Q: What does r²SCAN give for the (100) surface of Li2AcBS4 (I-42m) (15.8 Å film)?
A: The calculated bandgap energy is 2.25 eV.

Q: What does HSE give for NiCu4Al2 (010) (Cm) (3.6 Å thick film) (remark: doubtful: it includes the strain energy of another functional's geometry)?
A: The E_surf is 1.59 J/m2.

Q: What does HSE give for Hf5Co4Zn (110) (P4/mmm) (4.4 Å thick film)?
A: The work function Φ is 4.14 eV.

Task: estimate the HSE result for IrCuZnGa (100) (I-4m2) (7.6 Å thick film).
Answer: N(E) within ~0.2 eV of E_F 0.291 states/eV per atom

Q: What does r2SCAN-L give for KGaH2 (001) (Cmcm) (18.0 Å thick film) (remark: doubtful: the gap is so narrow that the bands may be crossed or inverted)?
A: The calculated bandgap energy is 0.07 eV.

Q: What does r²SCAN give for the point defect V_In^{0} (site 1 of 4) in In4Ga2P3Sb3 (P1) (supercell of 36 atoms)?
A: The mean radial shift ⟨Δr⟩ of the defect's first neighbours (negative if inward) is -0.283 Å and the maximum change in position of a host atom is 0.537 Å.

Q: What does r²SCAN give for FrK2H3 (11-20) (P-3m1) (4.1 Å thick film)?
A: The valence band maximum below the vacuum level is 3.56 eV.

Q: What does DFT-LDA give for Sn2GeSi2 (001) (C2/m) (H-terminated 11.5 Å slab)?
A: The valence band maximum below the vacuum level is 4.37 eV.

Task: estimate the r2SCAN+D4 result for In3Al2P4Sb (11-20) (R3m) (4.1 Å thick film) (remark: doubtful: it includes the strain energy of another functional's geometry).
Answer: E_surf 0.66 J/m2

Task: estimate the HSE result for AuCuZn2 (100) (Pmmn) (8.8 Å thick film) (remark: doubtful).
Answer: N(E) within ~0.2 eV of E_F 0.338 states/eV per atom

Q: What does MACE-MPA-0+D3(BJ) (machine-learned potential) give for a two-dimensional (2D) nanosheet of MgAl2Se4 (R-3m) (1L)?
A: The cleaving energy is 0.30 J/m2.

Task: estimate the vdW-DF-cx result for Sc2RhPd (P4/mmm).
Answer: N(E) within ~0.2 eV of E_F 0.578 states/eV per atom and average Fermi velocity 5.175 10⁵ m/s

Q: What does HSE06+D3 give for the point defect V_S^{0} (site 4 of 4) in SnPt2S4Se2 (P3m1) (supercell of 36 atoms)?
A: The mean radial shift ⟨Δr⟩ of the defect's first neighbours (negative if inward) is 0.018 Å and the maximum change in position of a host atom is 0.069 Å.

Q: What does HSE06+D3 give for Al2InGaSe2S2 (Cm) (remark: doubtful: the cell and its end members may not have kept one structure)?
A: The mixing enthalpy with respect to Cm In3GaSe2S2 and Cm Al3GaSe2S2 is -5.613 meV atom⁻¹.

Q: What does r2SCAN+D3(BJ) give for a two-dimensional (2D) nanosheet of TaMoTe4 (Pmn21) (1L)?
A: The N(E) within ~0.2 eV of E_F is 0.299 states/eV per atom.

Task: estimate the DFT-LDA result for the point defect Ge_Bi in a sheet of BiSb3S3Te3 (1 in every 4 substituted).
Answer: work function Φ 5.34 eV

Q: What does r²SCAN give for MnGaGe (001) (I4/mmm) (23.0 Å thick film) (remark: doubtful)?
A: The E_surf is 0.97 J/m2.

Task: estimate the PBEsol+DMFT result for IrCo2Pt (11-20) (R-3m) (4.0 Å thick film).
Answer: calculated bandgap energy 0.00 eV

Q: What does MS-PBEl give for the point defect Hf_Zr (8-fold site) in Zr5Pt3 (P63/mcm) (1 in every 20 substituted)?
A: The N(E) within ~0.4 eV of E_F is 0.983 states/eV per atom.

Task: estimate the r²SCAN result for Ti3InN (C2/m).
Answer: lattice constant a 9.874 Å, lattice parameter b 4.148 Å and cell length c 8.099 Å

Task: estimate the HISS result for Ca3Mg4Y2 (10-11) (P-3m1) (12.9 Å thick film) (remark: doubtful: it includes the strain energy of another functional's geometry).
Answer: E_surf 0.78 J/m2

Task: estimate the GGA-PBEsol result for hcp Cu (P63/mmc).
Answer: N(E) within ~0.4 eV of E_F 0.347 states/eV per atom

Q: What does GGA-PBEsol give for V substituting for Zr in Zr6InAl (Pm-3) (1 in 24)?
A: The lattice constant a is 5.502 Å, the ⟨d⟩ from the doped site to its 14 NNs is 3.155 Å and the lattice volume change on a per-atom basis is -1.335 %.

Task: estimate the DFT-LDA result for a (100) surface slab of CoSn2 (approximately 13 Å thick, with Ge on the outermost Sn sites).
Answer: work function Φ 4.56 eV